Computed values

orthorhombic LiMoF4 [Cmmm]; r²SCAN+U (remark: the magnetic order is undecided); largest atomic magnetic moment: 1.71 μ_B; magnetization: 0.49 T; ferromagnetic stabilization energy relative to the lowest competing magnetic order: 0.0 meV per magnetic atom
monoclinic MnO(OH) [Cm]; r2SCAN meta-GGA; largest atomic magnetic moment: 3.21 μ_B; magnetization: 0.00 T; ferromagnetic stabilization energy relative to the lowest competing magnetic order: -56 meV per magnetic atom
Ti3Te [Pm-3m]; r2SCAN meta-GGA; largest atomic magnetic moment: 0.63 μ_B; magnetization: 0.00 T; abs(P(E_F)): 0.0 %; ferromagnetic stabilization energy relative to the lowest competing magnetic order: -13.9 meV per magnetic atom
hexagonal Y2Ni2I [P6_3/mmc]; r²SCAN+rVV10 (remark: the magnetic order is undecided); largest atomic magnetic moment: 0.11 μ_B; magnetization: 0.02 T; abs(P(E_F)): 28 %; ferromagnetic stabilization energy relative to the lowest competing magnetic order: 0.0 meV per magnetic atom